First-principles data

compound	symmetry	case	method	remark	EA [eV]
MgSe(01-12)	No. 160	a half-occupied layer of Mg termination above Se, from the bulk band edges	r2SCAN+rVV10	-	4.01
Al12CaSi4O27(10-10)	No. 147	O termination above AlO, O and O, from the bulk band edges	r2SCAN	-	1.69
YCu7O12	Im-3	(110) surface, ending in half a plane of O over 2 O and O, from the bulk band edges	r2SCAN	-	6.13
TlSbTe2(0001)	No. 166	a half-occupied layer of Tl termination above Te, from the bulk band edges	r2SCAN+rVV10	-	3.49
Ba3Al3P5	R-3c	(0001) surface, ending in 3 Ba over 3 P, from the bulk band edges	HSE06	-	1.70
ordered Mg0.5Cd0.5SiAs2(001)	No. 82	a half-occupied layer of As termination above CdSi, from the bulk band edges	HSE06	-	3.82
ordered Ge0.3125Si0.6875(001)	No. 1	Ge termination above Si, Ge and Ge, from the bulk band edges	r2SCAN	-	4.05
ZnBa2S3(100)	No. 62	a half-occupied layer of Ba termination above S, from the bulk band edges	r2SCAN+rVV10	-	2.33
MgSrSi2P4(110)	No. 82	P termination above SrSi, from the bulk band edges	HSE06	-	2.37
LaSi3N5(100)	No. 19	La (out of La2Si6) termination above N (out of 3 N), N, 2 N (out of 3 N), N, LaSi6 (out of La2Si6) and N, from the bulk band edges	HSE06	-	0.24
W2SrO6(021)	No. 12	O termination above O and W, from the bulk band edges	HSE06	-	2.96
B-type Sc2O3(010)	No. 12	Sc2O3 termination above Sc2O3, from the bulk band edges	HSE06	-	0.77
ZrS(101)	No. 109	a half-occupied layer of S termination above S and Zr, from the bulk band edges	HSE06	-	4.42
RuSbS(010)	No. 14	SbS termination above Ru, from the bulk band edges	HSE06	-	3.92
KGeON(120)	No. 29	K (out of KGe) termination above O, N, Ge (out of KGe) and K, from the bulk band edges	HSE06	-	0.32
Cs3MgH5	I4/mcm	(101) surface, ending in half a plane of H over H and Cs, from the bulk band edges	r2SCAN	-	0.94
anglesite (PbSO4)	Pnma	(210) surface, ending in O over O and PbSO2, from the bulk band edges	HSE06	-	2.86
half-Heusler YPdSb	F-43m	(111) surface, ending in Y over Pd, from the bulk band edges	r2SCAN	-	2.73
GaPtAgO4(101)	No. 74	a half-occupied layer of Ga termination above Ag, from the bulk band edges	HSE06	-	3.55
half-Heusler BiRhZr(110)	-	BiRhZr termination above BiRhZr, from the bulk band edges	HSE06	-	2.87
Ti2YO5(021)	No. 59	O (out of TiO) termination above O, Ti (out of TiO) and O, from the bulk band edges	r2SCAN	-	4.62
BiCr3B4O12(10-11)	No. 155	O termination above O and B, from the bulk band edges	r2SCAN+U	-	3.44
WO3	P21/c	(010) surface, ending in W over O, from the bulk band edges	r2SCAN	-	6.46
CdMg2O3(10-10)	No. 164	O (out of MgO) termination above Mg (out of MgO) and CdO, from the bulk band edges	HSE06	-	5.16
BeCd3Te4(110)	No. 121	Te termination above 2 Cd, from the bulk band edges	r2SCAN+rVV10	-	3.78
Ho3CuSiS7	P63	(11-20) surface, ending in Ho (out of HoS) over Ho, S (out of HoS) and S, from the bulk band edges	HSE06	4f levels left out	1.97
Ba2P7Br(001)	No. 11	P termination above P and Ba, from the bulk band edges	HSE06	-	2.68
Rb2GeB4O9	P21	(100) surface, ending in O over O, from the bulk band edges	r2SCAN	-	1.04
Ba2Si3O8(001)	No. 4	O termination above Ba, from the bulk band edges	r2SCAN	-	0.38
InLaO3(10-10)	No. 194	InO2 termination above La2O2, from the bulk band edges	r2SCAN	-	3.21
C26H20N4O18Tb2(10-1)	No. 2	H (out of CH) termination above 2 H (out of CH2O), O, a half-occupied layer of C2H2O2, CO (out of CH2O), C (out of CH) and C2H, from the bulk band edges	HSE06	4f levels left out	3.04
FeGaF6	R-3	(11-20) surface, ending in 2 F over F, from the bulk band edges	HSE06	-	7.08